Simulation summary

r2SCAN+rVV10 predicts that vacancy-compensated Nd-doped HfO2 (monoclinic, P21/c) with 6.25% Nd on cation sites and 1.56% vacancies on O sites (in-plane cell vectors of the polar phase's (111) plane scaled by +2% biaxial strain, own orientation of lowest energy, one special quasi-random Hf30Nd2O63 cell) has a mean Born effective charge of Nd of 4.14 e, a mean Born effective charge of Hf of 5.13 e and a mean Born effective charge of O of -2.58 e.